formula	symmetry	system	method	remark	result
AgYAl4	#71	-	SevenNet-l3i5 (machine-learned potential)	doubtful: it relaxed to a cell whose proportions differ from the given one's by over 8%	volume per atom 20.0 Å^3/atom
Cd2Zn3S4Se	#119	-	r2SCAN+D4	-	volume per atom 22.1 Å^3/atom
CdTiSeO6	#149	-	GW (G₀W₀@r2SCAN)	-	calculated min. direct gap 3.995 eV
MgIn2HfO6	#146	-1.5% strain applied along the [11-20] axis	DFT (r2SCAN)	without LO-TO splitting	top zone-centre optical mode 675 cm⁻¹
Zn2TiSnO6	#146	-	PBEsol+DMFT	-	maximum dynamically screened moment of a d shell in the paramagnetic state 0.000 μ_B; largest unscreened (instantaneous) d-shell local moment 1.160 μ_B
InAlBSb3	Cm	-	hybrid DFT (HSE06)	-	average DOS within approximately ±0.4 eV of the Fermi level 0.052 states/eV per atom
ScPd2Au	P4/mmm	-	DFT (PBEsol)	-	single-crystal elastic constant C13 132.9 GPa; single-crystal elastic constant C33 247.0 GPa; single-crystal elastic constant C44 89.58 GPa; directionally averaged bare plasma frequency 2.664 eV; in-plane Drude plasma frequency 2.643 eV; ħω_p,c 2.706 eV
GaAl4N2Sb3	#119	-	DFT (PBEsol)	-	E_f -0.18 eV/atom
MgHg5Se2Te4	#8	pressurized to 2 GPa	hybrid DFT (HSE06)	-	calculated min. direct gap 0.317 eV
Sc3Zn2Al	#164	-	hybrid DFT (HSE06)	-	average DOS within approximately ±0.2 eV of the Fermi level 0.532 states/eV per atom
BaNiO3	#186	-	PBEsol+DMFT	-	maximum dynamically screened moment of a d shell in the paramagnetic state 0.015 μ_B; largest unscreened (instantaneous) d-shell local moment 1.181 μ_B
BaIr2O6	#162	-	MACE-MPA-0 (machine-learned potential)	-	Voigt–Reuss–Hill shear modulus 25.97 GPa; Hill-averaged Young's modulus 70.74 GPa; single-crystal elastic constant C11 160.7 GPa; single-crystal elastic constant C12 101.6 GPa; single-crystal elastic constant C13 50.63 GPa; single-crystal elastic constant C33 96.07 GPa